Task: estimate the HSE06 on r²SCAN geometries result for an O atom (bonded to 4 Zn; 3.76 Å from the defect) at interstitial H (charge -1; as a hydroxyl; nearest metals Zn at 2.5 Å, In at 2.6 Å, In at 2.7 Å, Zn at 2.8 Å and In at 2.8 Å) in amorphous ternary oxide containing indium and zinc in a mole ratio of 1 to 1 (remark: such values missed their lab check; a learned potential made the glass; it may ionize in a larger cell; metals trap two of the electrons, and in HSE06 such forms are almost never as stable as charge +1; includes a lasting rearrangement of the glass).
Answer: quadrupole coupling C_Q of ¹⁷O -0.78 MHz

Q: What does r²SCAN+rVV10 give for a substrate-free Hf₀.₅Zr₀.₅O₂ film 8 cation layers thick, cut parallel to the (1̄11) plane of the monoclinic P21/c crystal (hafnium planes alternating with zirconium planes, each surface having 4 oxygen atom(s) per 44 Å² cell replaced with 2 fluorine atoms apiece) (remark: not checked against measurements; the k-mesh can miss a band edge)?
A: The electron affinity (from the bulk band edge, face with the higher vacuum level) is 5.66 eV and the electron affinity (from the bulk band edge, face with the lower vacuum level) is 5.34 eV.

Task: estimate the r²SCAN+rVV10//rev-vdW-DF2 result for the reaction RhCl(CO)* → RhCl* + CO* on Rh(111) precovered with 4.0 I per nm² (1.01 nm² cell) (remark: this method puts whole depositions too far uphill; the slab's lower magnetic state isn't used).
Answer: reaction energy (each species adsorbed separately) 0.19 eV

Q: What does r²SCAN-D4//ωB97X-D3(BJ) give for the formation of the TiCl(OH)₂⁺/Cl⁻ ion pair in electron collisions with free TiCl₂(OH)₂ molecules (remark: not checked against measurements)?
A: The thermochemical threshold energy at 0 K is 8.47 eV.